At the BEEF-vdW level, LaCdGa3 (F222) shows a volume of 22 Å³ per atom.